Q: What does harmonic transition-state theory on optB88-vdW//rev-vdW-DF2 give for the CH$_{3}$CH$_{2}$I* → CH$_{3}$CHI* + H* step on an Ru(0001) slab with 1.9 chd per nm² already adsorbed (1.59 nm² cell, chd: 1,3-cyclohexadiene) (remark: the same calculation in rev-vdW-DF2 missed its lab check on clean surfaces' barriers; any barrier to entering the layer is left out; only an estimate, as no saddle converged; further bonds break past the saddle)?
A: The log₁₀ of the reaction probability per gas-surface collision at 300 °C, without blocking by the layer is -3.9.

Task: estimate the harmonic transition-state theory on RPBE//rev-vdW-DF2 result for the reaction Rh(C2H4)2(acac)* → Rh(C2H4)(acac)* + C2H4* on Rh(111) precovered with 11.4 Al per nm² (1.57 nm² cell, acac: acetylacetonate) (remark: the layer has a lower arrangement that the search missed; the barrier may be far too high, as the path may not begin at the reactant's lowest pose; the surface itself rearranges; the search may have missed a lower arrangement of the layer; may be too fast, as any rise to the separated fragments isn't counted).
Answer: log₁₀ of the surface reaction probability per collision from the gas phase at 300 °C 0.0

Q: What does harmonic transition-state theory on optB88-vdW//rev-vdW-DF2 give for the reaction Al(CH3)3* → Al(CH3)2* + CH3* on Mo(321) precovered with 3.0 (CH3)3CN per nm² (1.67 nm² cell) (remark: the same calculation in rev-vdW-DF2 missed its lab check on clean surfaces' barriers; the layer has a lower arrangement that the search missed; the layer rearranges into a higher form than its reference, and a lower one may exist; the search may have missed a lower arrangement of the layer; may be too fast, as any rise to the separated fragments isn't counted)?
A: The log₁₀ of the reaction probability per gas-surface collision at 300 °C, without blocking by the layer is -0.1.